| compound | system | theory | remark | thermochemical threshold energy at 0 K [eV] |
|---|---|---|---|---|
| dissociative electron ionisation of an isolated Si(SiCl3)Cl molecule into SiCl⁺, neutral SiCl3 and 2 outgoing electrons | - | ωB97M-V//ωB97X-D3(BJ) | not checked against measurements | 9.73 |
| gas-phase dissociative ionization e⁻ + SiH(OMe)3 → SiH(OMe)2 + OCH3⁺ (rearranged) + 2 e⁻ | - | CCSD(T)//ωB97X-D3(BJ) | not checked against measurements | 12.45 |
| dissociative (e,2e) reaction of gas-phase RuH2(CO)3 leading to neutral RuH(CO)3 and the H⁺ ion | - | PBE0-D3(BJ)//ωB97X-D3(BJ) | not checked against measurements | 16.43 |
| dissociative ionization of gas-phase MoClI by electron impact to give MoI⁺ + Cl + 2e⁻ | - | B2GP-PLYP-D3(BJ)//ωB97X-D3(BJ) | not checked against measurements | 11.61 |
| the gas-phase dissociative ionization e⁻ + ScCl2(NEtMe) → ScCl2⁺ + NEtMe + 2 e⁻ | - | ωB97M-V//ωB97X-D3(BJ) | not checked against measurements | 10.95 |
| gas-phase dissociative ionization e⁻ + Hf(SiMe3)Cl3 → HfCl3⁺ + SiMe3 + 2 e⁻ | - | PBE0-D3(BJ)//ωB97X-D3(BJ) | not checked against measurements | 10.40 |
| the gas-phase ion-pair formation e⁻ + Zr(NEtMe)3 → Zr(NEtMe)2⁺ (rearranged) + NEtMe⁻ + e⁻ | - | r2SCAN-D4//ωB97X-D3(BJ) | not checked against measurements | 8.15 |
| gas-phase dissociative ionization e⁻ + AlPhCl2 → AlPhCl⁺ + Cl + 2 e⁻ | - | B2GP-PLYP-D3(BJ)//ωB97X-D3(BJ) | not checked against measurements | 11.83 |
| process e⁻ + SiH(NH2) → SiH + NH2⁻ (dissociative attachment, gas phase) | - | CCSD(T)//ωB97X-D3(BJ) | not checked against measurements | 3.77 |
| the gas-phase dissociative electron attachment e⁻ + Sc(MeCp)2 → Sc(MeCp)⁻ + MeCp | - | ωB97M-V//ωB97X-D3(BJ) | not checked against measurements | 3.82 |
| gas-phase dissociative electron attachment e⁻ + 1,2,4,5-C6H2F4 → C6H2F3 (SMILES Fc1[c]cc(F)c(F)c1) + F⁻ | parent molecule: 1,2,4,5-tetrafluorobenzene | PBE0-D3(BJ)//ωB97X-D3(BJ) | not checked against measurements | 2.04 |
| gas-phase ion-pair formation e⁻ + Ir(CO)(NH3) → Ir(NH3)⁻ (as loosely held pieces) + CO⁺ + e⁻ | - | B2GP-PLYP-D3(BJ)//ωB97X-D3(BJ) | not checked against measurements | 16.97 |